HSE06 on r2SCAN geometries gives a hydroxyl's O at interstitial H (charge +1) in low-density a-InGaZnO4 model with ρ = 5.53 g·cm⁻³ (remark: such values missed their lab check; a learned potential made the glass; some sites aren't minima in HSE06; some sites include a lasting rearrangement of the glass) an average absolute ¹⁷O quadrupole coupling constant C_Q for the 5 sites where O is bonded to 2 In and 1 Zn of 5.20 MHz, a size of the quadrupole coupling C_Q of ¹⁷O (mean over the 3 sites where it's bonded to 3 In) of 5.45 MHz, an average absolute ¹⁷O quadrupole coupling constant C_Q for the 4 sites where O is bonded to 1 In and 1 Ga of 6.78 MHz and a size of the quadrupole coupling C_Q of ¹⁷O (mean over the 3 sites where it's bonded to 1 In, 1 Ga and 1 Zn) of 5.51 MHz.